- monoclinic Co₄(C₂O₄)(PO₄)₂·2H₂O (space group P2₁/c): r2SCAN+U+rVV10 n-type DOS effective mass 9.7 mₑ, N_c at room temperature 7.6e+20 cm⁻³, energy separation to the next conduction band of the same spin 0.00 eV, valence-band hole effective mass 11 mₑ, hole density-of-states effective mass 9.8 mₑ, effective density of states for holes at room temperature 7.7e+20 cm⁻³
- orthorhombic C₉H₁₁ClCu₂O₁₀ (space group Cmcm): r2SCAN+rVV10 zz component of the Cu electric-field-gradient tensor in its principal axis system -14.3 ×10²¹ V/m², η of the EFG at Cu 0.07, absolute value of the nuclear quadrupole coupling constant of copper 76.0 MHz, highest Cu NQR frequency 38.0 MHz, zz component of the Cl electric-field-gradient tensor in its principal axis system -2.75 ×10²¹ V/m², η of the EFG at Cl 0.16
- orthorhombic Nb1 Ti4 Zn3 (space group Pmmm): DFT-r2SCAN zz component of the Nb electric-field-gradient tensor in its principal axis system 4.72 ×10²¹ V/m², η of the EFG at Nb 0.93, absolute value of the nuclear quadrupole coupling constant of niobium 36.5 MHz, highest Nb NQR frequency 5.64 MHz
- monoclinic Ca2 S6 Y3 (space group C2/m): DFT-r2SCAN ε″ (interband, 0.5 eV) 0.64, ε″ (interband, 0.75 eV) 0.18, ε″ (interband, 1 eV) 0.06, ε″ (interband, 1.25 eV) 0.03, ε″ (interband, 1.5 eV) 0.07, ε″ (interband, 2 eV) 0.17
- orthorhombic Bi1 Cl4 La3 O4 (space group Amm2): DFT-r2SCAN cell volume per atom 20 Å³ per atom
- orthorhombic Ca2 Pd2 Si1 (space group Fdd2): DFT-r2SCAN ε″ (interband, 3 eV) 6.8, ε″ (interband, 5 eV) 5.7
- trigonal Ca1 Cu2 F9 (space group P321): DFT-r2SCAN effective mass of electrons in the (001) plane 20 mₑ
- orthorhombic Ga5 Rh6 Zr1 (space group Cmmm): DFT-r2SCAN abs. cross section per particle volume (small sphere in water, 400–700 nm) 12 μm²/μm³, abs. cross section per particle volume (small sphere in water, 700–1350 nm) 5.5 μm²/μm³